With r2SCAN, we obtain for LaNaO<sub>6</sub>Ti<sub>2</sub> in R3, rhombohedral a hole mass (harmonic mean over directions) of 2.449 m_e, a shear modulus (Hill average) of 65.72 GPa, a Young's modulus (Hill average) of 172.5 GPa, an elastic constant C11 of 296.5 GPa and an elastic constant C12 of 127.4 GPa.
Calculations on Al<sub>2</sub>AsBa<sub>2</sub>P<sub>3</sub>Sr in Cm, monoclinic with HSE06 (remark: doubtful) yield a hole mass (harmonic mean over directions) of 0.410 m_e.
Calculations on MgGa2S2Te2 in C2 with HSE06 (remark: doubtful) yield a hole mass (harmonic mean over directions) of 0.438 m_e.
Calculations on Bi<sub>2</sub>NbO<sub>8</sub>Ta in P2, monoclinic with AM05 yield a hole mass (harmonic mean over directions) of 0.861 m_e.
Calculations on Ge<sub>2</sub>Se<sub>6</sub>Sn in C2/c, monoclinic with GLLB-SC yield a hole mass (harmonic mean over directions) of 0.578 m_e.
Calculations on GeBiSe3 in P-31m with HSE06+D3(BJ) yield a hole mass (harmonic mean over directions) of 0.262 m_e, a shear modulus (Hill average) of 17.68 GPa, a Young's modulus (Hill average) of 44.97 GPa, an elastic constant C11 of 81.86 GPa, an elastic constant C12 of 29.20 GPa and an elastic constant C13 of 15.36 GPa.
With PBEsol, we obtain for AgCuSiTe<sub>4</sub>Zn in I-4, tetragonal a hole mass (harmonic mean over directions) of 0.142 m_e, a shear modulus (Hill average) of 21.72 GPa, a Young's modulus (Hill average) of 57.53 GPa, an elastic constant C11 of 73.54 GPa, an elastic constant C12 of 44.36 GPa and an elastic constant C13 of 45.72 GPa.
With r2SCAN+SOC, we obtain for As<sub>2</sub>InN<sub>2</sub>Sb<sub>3</sub> in P3m1, trigonal (remark: doubtful: the gap is so narrow that the bands may be inverted) a hole mass (harmonic mean over directions) of 0.199 m_e.
With r2SCAN+D4, we obtain for Ca<sub>2</sub>CdTe<sub>3</sub> in P-3m1, trigonal a hole mass (harmonic mean over directions) of 0.430 m_e.
Calculations on CaHMgP in R-3m, rhombohedral with PBEsol yield a hole mass (harmonic mean over directions) of 0.358 m_e, a shear modulus (Hill average) of 38.93 GPa, a Young's modulus (Hill average) of 93.80 GPa, an elastic constant C11 of 112.7 GPa and an elastic constant C12 of 36.19 GPa.
Calculations on CdSe<sub>4</sub>SiTl<sub>2</sub> in I-42m, tetragonal with SOGGA11 (remark: doubtful: it relaxed to a cell whose proportions differ from the given one's by over 8%) yield a hole mass (harmonic mean over directions) of 2.668 m_e.
Calculations on Cs<sub>2</sub>S<sub>2</sub>Te in Cmc2<sub>1</sub>, orthorhombic with N12 yield a hole mass (harmonic mean over directions) of 6.363 m_e.